{"compound": "FeTi2S4", "space_group": "Fd-3m", "method": "SevenNet-l3i5 (machine-learned potential)", "remark": "not the ground state", "lowest zone-centre optic mode frequency (negative when imaginary) [cm⁻¹]": 48.18}
{"compound": "MgMo5S8", "space_group": "F-43m", "method": "MACE-MPA-0 (machine-learned potential)", "lowest zone-centre optic mode frequency (negative when imaginary) [cm⁻¹]": 64.82}
{"compound": "CH4", "space_group": "I-43m", "system": "at 1 GPa", "method": "vdW-DF", "lowest zone-centre optic mode frequency (negative when imaginary) [cm⁻¹]": 244.2}
{"compound": "MgCd2Hg2S5", "space_group": "R3m", "method": "PET-OMat-S+D3(BJ) (machine-learned potential)", "lowest zone-centre optic mode frequency (negative when imaginary) [cm⁻¹]": 19.43}
{"compound": "BaIn2SnO6", "space_group": "R-3", "method": "PBEsol", "lowest zone-centre optic mode frequency (negative when imaginary) [cm⁻¹]": 71.13, "mean electronic dielectric constant ε∞": 3.681, "mean long-wavelength refractive index": 1.919, "optical birefringence (extraordinary minus ordinary)": -0.183}
{"compound": "FeIr9Cu2", "space_group": "P4/mmm", "method": "PET-OMat-S (machine-learned potential)", "lowest zone-centre optic mode frequency (negative when imaginary) [cm⁻¹]": 49.52}
{"compound": "Ga2AlAs3", "space_group": "I-4m2", "method": "r²SCAN", "lowest zone-centre optic mode frequency (negative when imaginary) [cm⁻¹]": 74.19}
{"compound": "Sr2MgSn3", "space_group": "Cm", "method": "PET-OMat-S (machine-learned potential)", "lowest zone-centre optic mode frequency (negative when imaginary) [cm⁻¹]": 61.92}
{"compound": "Hf2V3Os", "space_group": "R-3m", "method": "MACE-MPA-0 (machine-learned potential)", "lowest zone-centre optic mode frequency (negative when imaginary) [cm⁻¹]": 81.91}
{"compound": "CoPdSn6", "space_group": "R-3", "method": "PBEsol", "lowest zone-centre optic mode frequency (negative when imaginary) [cm⁻¹]": 28.16}
{"compound": "Tl2TeCl4I2", "space_group": "I4/m", "method": "r²SCAN", "lowest zone-centre optic mode frequency (negative when imaginary) [cm⁻¹]": 23.01}
{"compound": "C10H24Cu2N4O8", "space_group": "P-1", "method": "PET-OMat-S+D3(BJ) (machine-learned potential)", "remark": "not the ground state", "lowest zone-centre optic mode frequency (negative when imaginary) [cm⁻¹]": 34.16}
{"compound": "Ba2Cu2Cd2S5", "space_group": "C2/m", "method": "SevenNet-0 (machine-learned potential)", "lowest zone-centre optic mode frequency (negative when imaginary) [cm⁻¹]": 27.95}
{"compound": "Ga2NSb", "space_group": "P3m1", "system": "under an applied pressure of 5 GPa", "method": "r²SCAN", "lowest zone-centre optic mode frequency (negative when imaginary) [cm⁻¹]": 36.77}
{"compound": "Al3AsS3", "space_group": "Cm", "method": "MACE-MPA-0 (machine-learned potential)", "lowest zone-centre optic mode frequency (negative when imaginary) [cm⁻¹]": 78.00}
{"compound": "Ti3Ni3PtSb4", "space_group": "Cm", "method": "SevenNet-0 (machine-learned potential)", "lowest zone-centre optic mode frequency (negative when imaginary) [cm⁻¹]": 70.61}
{"compound": "MgRuNi2C", "space_group": "P4/mmm", "method": "PBEsol", "lowest zone-centre optic mode frequency (negative when imaginary) [cm⁻¹]": 142.0}
{"compound": "CoCu3Pt4", "space_group": "P4/mmm", "method": "EAM (force field)", "lowest zone-centre optic mode frequency (negative when imaginary) [cm⁻¹]": 48.61}
{"compound": "AlNbRu2Co2", "space_group": "Imm2", "method": "PBEsol", "lowest zone-centre optic mode frequency (negative when imaginary) [cm⁻¹]": -81.94}
{"compound": "Bi2SbSe4", "space_group": "Imma", "method": "PBEsol", "lowest zone-centre optic mode frequency (negative when imaginary) [cm⁻¹]": -31.77}
{"compound": "Zr8W", "space_group": "I4/mmm", "method": "PBEsol", "lowest zone-centre optic mode frequency (negative when imaginary) [cm⁻¹]": -42.57}
{"compound": "Ca2CrO3I", "space_group": "P4/nmm", "method": "LDA", "lowest zone-centre optic mode frequency (negative when imaginary) [cm⁻¹]": -53.44}
{"compound": "Pd6AuCu2Sn3", "space_group": "Pmmm", "system": "biaxially strained by -1.5% in the (010) plane", "method": "SevenNet-0 (machine-learned potential)", "lowest zone-centre optic mode frequency (negative when imaginary) [cm⁻¹]": 24.67}
{"compound": "Ni2Ag3", "space_group": "I4/mmm", "method": "SevenNet-l3i5 (machine-learned potential)", "lowest zone-centre optic mode frequency (negative when imaginary) [cm⁻¹]": 66.55}